First-principles data

* rhombohedral LaY<sub>2</sub>Cu<sub>2</sub>Ga<sub>2</sub> (R-3m, rhombohedral): DFT-r2SCAN absorptive part of the interband relative permittivity at 3 eV 11, absorptive part of the interband relative permittivity at 5 eV 7.6
* rhombohedral LaRuRh<sub>2</sub>Ga<sub>4</sub> (R-3m, rhombohedral): DFT-r2SCAN absorptive part of the interband relative permittivity at 3 eV 12, absorptive part of the interband relative permittivity at 5 eV 8.0
* trigonal Mg<sub>4</sub>ZnIn<sub>7</sub> (P-3m1, trigonal): DFT-r2SCAN absorptive part of the interband relative permittivity at 0.5 eV 143, absorptive part of the interband relative permittivity at 0.75 eV 79, absorptive part of the interband relative permittivity at 1 eV 58, absorptive part of the interband relative permittivity at 1.25 eV 64, absorptive part of the interband relative permittivity at 1.5 eV 42, absorptive part of the interband relative permittivity at 2 eV 23
* tetragonal YbSi<sub>3</sub> (I4/mmm, tetragonal): DFT-r2SCAN absorptive part of the interband relative permittivity at 0.5 eV 70, absorptive part of the interband relative permittivity at 0.75 eV 56, absorptive part of the interband relative permittivity at 1 eV 58, absorptive part of the interband relative permittivity at 1.25 eV 53, absorptive part of the interband relative permittivity at 1.5 eV 38, absorptive part of the interband relative permittivity at 2 eV 32